Simulation summary

Crystal  Space group  System  Theory  Remark  Result
CsRbPtCl4Br2  I-4m2, tetragonal  -  HSEsol  doubtful  hole eff. mass (directional harmonic avg.) 1.413 m_e
Ta2Pd4Au3  C2/m, monoclinic  -  HSE06  -  electronic DOS in a window of about ±0.2 eV centered on the Fermi energy 0.196 states/eV per atom
MgRh2CoC  P4/mmm, tetragonal  -  HSE06  doubtful  heat of formation -0.35 eV/atom
ZrRuCoGa  F-43m, cubic  -  LDA  -  electronic DOS in a window of about ±0.2 eV centered on the Fermi energy 0.156 states/eV per atom; Fermi velocity averaged over the Fermi surface 3.527 10⁵ m/s
InSH  Pm, monoclinic  +2% uniaxial strain along [001], other dimensions held  TPSSh  -  theoretical E_g^dir 2.317 eV
C14H8Fe2N6O4S4  P-1  -  r2SCAN+SOC  -  highest spin magnetic moment among all atomic sites 2.698 μB; max. abs. orbital moment on a single atom 0.019 μB
NaInCr2O8  C2/m, monoclinic  -  PBEsol  -  volume 14.5 A^3/atom
Sn5C4O  R-3m, rhombohedral  -  r2SCAN  -  electronic DOS in a window of about ±0.2 eV centered on the Fermi energy 0.182 states/eV per atom; elastic stiffness c11 279.5 GPa; elastic stiffness c12 81.82 GPa; elastic stiffness c13 54.87 GPa; elastic stiffness c33 282.0 GPa; elastic stiffness c44 18.75 GPa
Be3HgTe4  P-43m, cubic  -  PBEsol  -  volume 24.9 A^3/atom
HgMgSeTe  R3m, rhombohedral  -  PBEsol  -  theoretical density 5.805 g cm⁻³; average nearest-neighbor distance ⟨d_NN⟩ 2.646 Å; lattice parameter a 4.453 Å; length of lattice vector c 21.56 Å; average Mg-site bond length (4 nearest neighbors) 2.706 Å
Y6CoBiSb  P-6, hexagonal  +1% biaxial strain in the (10-10) plane  OFR2  doubtful: the average over energy may be far from the value at the Fermi level itself, and can even change the other way  electronic DOS in a window of about ±0.2 eV centered on the Fermi energy 1.294 states/eV per atom
InCr4NiSe8  F-43m, cubic  -  r2SCAN  -  spin polarisation of the electronic states near the Fermi level -67.90 %; highest spin magnetic moment among all atomic sites 3.072 μB
Ba2TiPbO6  P4/mmm, tetragonal  -  MACE-MPA-0 (machine-learned potential)  -  heat of formation -2.49 eV/atom
KSrAs  P4/nmm, tetragonal  -  r2SCAN  -  volume 38.2 A^3/atom
Hf6PtAl2  P-62m, hexagonal  -  PBEsol  -  reflectance at 589 nm 53.54 %; refractive index at 589 nm 3.986; k at 589 nm 3.075; refractive index at 193 nm 1.538
AlGaTe2  P4/nmm, tetragonal  -  HSE06  -  theoretical E_g 0.00 eV